With r²SCAN, we obtain for orthorhombic C4Cr4N2NbTa in Imm2 an average distance from Ta to its 6 nearest neighbors of 2.178 Å. With r2SCAN+D3(BJ), we obtain for monoclinic Hf2S4Se4TaV in C2/m an average distance from Ta to its 6 nearest neighbors of 2.500 Å and an average distance from V to its 6 nearest neighbors of 2.505 Å. Calculations on Lu2TaNbO8 in P2 with r²SCAN yield an average distance from Ta to its 6 nearest neighbors of 2.019 Å and an average distance from Nb to its 6 nearest neighbors of 2.028 Å. With HSE06, we obtain for monoclinic NbO8TaY2 in P2 an average distance from Ta to its 6 nearest neighbors of 2.013 Å and an average distance from Nb to its 6 nearest neighbors of 2.016 Å.